Computed values

Calculations on Mn2Ge3 (space group P-3m1) with r2SCAN meta-GGA yield a highest magnetic moment on any atom of 3.37 Bohr magnetons, a magnetization of 0.00 T, an unsigned degree of spin polarisation at EF of 0.0 % and an energetic preference for ferromagnetism over the lowest-lying alternative ordering of -113.2 meV per magnetic atom.
With r2SCAN meta-GGA, we obtain for VPtSi (space group Pnma) a highest magnetic moment on any atom of 1.94 Bohr magnetons, a magnetization of 0.00 T and an energetic preference for ferromagnetism over the lowest-lying alternative ordering of -196 meV per magnetic atom.
Calculations on LiTiF3 (space group Pm-3m) with r2SCAN meta-GGA yield a highest magnetic moment on any atom of 1.66 Bohr magnetons, a magnetization of 0.00 T and an energetic preference for ferromagnetism over the lowest-lying alternative ordering of -47.2 meV per magnetic atom.
Calculations on Ba3CuO2F4 (space group P21/m) with r2SCAN+rVV10 (remark: the magnetic order is undecided) yield a highest magnetic moment on any atom of 0.57 Bohr magnetons, a magnetization of 0.06 T and an energetic preference for ferromagnetism over the lowest-lying alternative ordering of 0.0 meV per magnetic atom.
With r2SCAN+rVV10, we obtain for OsWO2Cl6 (space group Pc) a highest magnetic moment on any atom of 0.78 Bohr magnetons and a magnetization of 0.00 T.
With r2SCAN meta-GGA, we obtain for Mn3RuH (space group Cmcm) a highest magnetic moment on any atom of 3.28 Bohr magnetons, a magnetization of 0.85 T, an unsigned degree of spin polarisation at EF of 19 % and an energetic preference for ferromagnetism over the lowest-lying alternative ordering of -346 meV per magnetic atom.
Calculations on Mn2FeIr4Ga (space group I4/mmm) with r2SCAN meta-GGA yield a highest magnetic moment on any atom of 3.79 Bohr magnetons, a magnetization of 0.00 T, an unsigned degree of spin polarisation at EF of 0.0 % and an energetic preference for ferromagnetism over the lowest-lying alternative ordering of -27 meV per magnetic atom.
With r2SCAN meta-GGA, we obtain for BaCuFeSe3 (space group C2221) a highest magnetic moment on any atom of 3.37 Bohr magnetons, a magnetization of 0.00 T and an energetic preference for ferromagnetism over the lowest-lying alternative ordering of -240 meV per magnetic atom.
With r2SCAN+U, we obtain for MgNiP2O7 (space group C2) a highest magnetic moment on any atom of 1.74 Bohr magnetons, a magnetization of 0.00 T and an energetic preference for ferromagnetism over the lowest-lying alternative ordering of -2 meV per magnetic atom.
With DFT (PBE), we obtain for RbGd2F7 (space group Cmmm) a highest magnetic moment on any atom of 6.80 Bohr magnetons, a magnetization of 0.00 T and an energetic preference for ferromagnetism over the lowest-lying alternative ordering of -1 meV per magnetic atom.
Calculations on BaMg2FeTe4Br (space group I4/mcm) with DFT (PBE) yield a highest magnetic moment on any atom of 3.15 Bohr magnetons, a magnetization of 0.00 T, an unsigned degree of spin polarisation at EF of 0.0 % and an energetic preference for ferromagnetism over the lowest-lying alternative ordering of -177.2 meV per magnetic atom.
With r2SCAN+rVV10, we obtain for SrCr2O3 (space group Cmmm) a highest magnetic moment on any atom of 2.75 Bohr magnetons, a magnetization of 0.00 T and an energetic preference for ferromagnetism over the lowest-lying alternative ordering of -327 meV per magnetic atom.
Calculations on FeGa3O6 (space group Pm) with r2SCAN meta-GGA yield a highest magnetic moment on any atom of 3.83 Bohr magnetons, a magnetization of 0.00 T and an energetic preference for ferromagnetism over the lowest-lying alternative ordering of -162 meV per magnetic atom.
With r2SCAN+U, we obtain for Cs2V2HF5 (space group P4/mmm) a highest magnetic moment on any atom of 2.19 Bohr magnetons, a magnetization of 0.00 T and an energetic preference for ferromagnetism over the lowest-lying alternative ordering of -32 meV per magnetic atom.
With r2SCAN meta-GGA, we obtain for CuZnGa4S8 (space group P1) a highest magnetic moment on any atom of 0.34 Bohr magnetons, a magnetization of 0.00 T and an energetic preference for ferromagnetism over the lowest-lying alternative ordering of -5 meV per magnetic atom.
As measured, BiCoO3 (P4mm) has an ordered moment of 2.93 μB (tetragonal, for Co, 300 K). Calculations on tetragonal BiCoO3 (space group P4mm) with DFT (PBE) yield a highest magnetic moment on any atom of 2.40 Bohr magnetons, a magnetization of 0.00 T and an energetic preference for ferromagnetism over the lowest-lying alternative ordering of -267 meV per magnetic atom.